Simulation summary

PBE0-D3(BJ)//ωB97X-D3(BJ) predicts that the gas-phase ion-pair formation e⁻ + CF3CH2I → CH2ICF2⁺ + F⁻ + e⁻ (parent molecule: 1,1,1-trifluoro-2-iodoethane) (remark: not checked against measurements) has a 0 K thermochemical threshold energy of 9.55 eV.
PBE0-D3(BJ)//ωB97X-D3(BJ) gives the gas-phase dissociative ionization e⁻ + HfCp(OH)3 → Hf(OH)3 + Cp⁺ + 2 e⁻ (remark: not checked against measurements) a 0 K thermochemical threshold energy of 12.27 eV.
ωB97M-V//ωB97X-D3(BJ) gives dissociative ionization of gaseous Bi(OH) to Bi + OH⁺ + 2 e⁻ by electron impact (remark: not checked against measurements) a 0 K thermochemical threshold energy of 15.74 eV.
PBE0-D3(BJ)//ωB97X-D3(BJ) predicts that the gas-phase dissociative ionization e⁻ + Si(NMe2)(OEt) → Si(OEt)⁺ + NMe2 + 2 e⁻ (remark: not checked against measurements) has a 0 K thermochemical threshold energy of 10.03 eV.